Y₂Pt₅Zn₅ in Pmmm
functional: r2SCAN
absorptive part of the interband relative permittivity at 3 eV: 8.2
absorptive part of the interband relative permittivity at 5 eV: 6.9

Pd5AuBi4 in I4
functional: r2SCAN
absorptive part of the interband relative permittivity at 3 eV: 12
absorptive part of the interband relative permittivity at 5 eV: 5.2

LaPtCuSn2 in P4/nmm
functional: r2SCAN
absorptive part of the interband relative permittivity at 3 eV: 11
absorptive part of the interband relative permittivity at 5 eV: 7.8

La₈As₃SeS₄ in R3̄m
functional: r²SCAN+rVV10
absorptive part of the interband relative permittivity at 0.5 eV: 15
absorptive part of the interband relative permittivity at 0.75 eV: 3.8
absorptive part of the interband relative permittivity at 1 eV: 1.5
absorptive part of the interband relative permittivity at 1.25 eV: 0.99
absorptive part of the interband relative permittivity at 1.5 eV: 0.75
absorptive part of the interband relative permittivity at 2 eV: 1.3

HfTi₄Zn in P4/mmm
functional: r2SCAN
absorptive part of the interband relative permittivity at 3 eV: 15
absorptive part of the interband relative permittivity at 5 eV: 6.6

ScZr₂Cu in I4/mmm
functional: r2SCAN
absorptive part of the interband relative permittivity at 3 eV: 12
absorptive part of the interband relative permittivity at 5 eV: 9.0

MgTi₃ in P6̄m2
functional: r2SCAN
absorptive part of the interband relative permittivity at 0.5 eV: 53
absorptive part of the interband relative permittivity at 0.75 eV: 57
absorptive part of the interband relative permittivity at 1 eV: 51
absorptive part of the interband relative permittivity at 1.25 eV: 39
absorptive part of the interband relative permittivity at 1.5 eV: 32
absorptive part of the interband relative permittivity at 2 eV: 19

IrPt3Sn4 in P2/m
functional: r2SCAN
absorptive part of the interband relative permittivity at 3 eV: 10
absorptive part of the interband relative permittivity at 5 eV: 10

Mg₅Pd₄Pt in P4/mmm
functional: r2SCAN
absorptive part of the interband relative permittivity at 0.5 eV: 39
absorptive part of the interband relative permittivity at 0.75 eV: 19
absorptive part of the interband relative permittivity at 1 eV: 13
absorptive part of the interband relative permittivity at 1.25 eV: 9.8
absorptive part of the interband relative permittivity at 1.5 eV: 9.1
absorptive part of the interband relative permittivity at 2 eV: 9.3

LaZn₃Ga₄ in P4/mmm
functional: r2SCAN
absorptive part of the interband relative permittivity at 0.5 eV: 124
absorptive part of the interband relative permittivity at 0.75 eV: 61
absorptive part of the interband relative permittivity at 1 eV: 39
absorptive part of the interband relative permittivity at 1.25 eV: 31
absorptive part of the interband relative permittivity at 1.5 eV: 27
absorptive part of the interband relative permittivity at 2 eV: 26

Ag₄Au₂In₃ in P1̄
functional: r2SCAN
absorptive part of the interband relative permittivity at 3 eV: 7.5
absorptive part of the interband relative permittivity at 5 eV: 3.2

Ag₃Au₅ in Pmm2
functional: r2SCAN
absorptive part of the interband relative permittivity at 3 eV: 7.1
absorptive part of the interband relative permittivity at 5 eV: 4.4

NbV₆Sn₆ in P6/mmm
functional: r2SCAN
absorptive part of the interband relative permittivity at 0.5 eV: 45
absorptive part of the interband relative permittivity at 0.75 eV: 40
absorptive part of the interband relative permittivity at 1 eV: 30
absorptive part of the interband relative permittivity at 1.25 eV: 30
absorptive part of the interband relative permittivity at 1.5 eV: 25
absorptive part of the interband relative permittivity at 2 eV: 20

niobium phosphide (NbP) in P6̄m2
functional: r2SCAN
absorptive part of the interband relative permittivity at 3 eV: 15
absorptive part of the interband relative permittivity at 5 eV: 16

Ag₇Au₅ in C2/m
functional: r2SCAN
absorptive part of the interband relative permittivity at 3 eV: 4.8
absorptive part of the interband relative permittivity at 5 eV: 3.9

La4SeS3 in Pm-3m
functional: r²SCAN+rVV10
absorptive part of the interband relative permittivity at 3 eV: 2.0
absorptive part of the interband relative permittivity at 5 eV: 4.4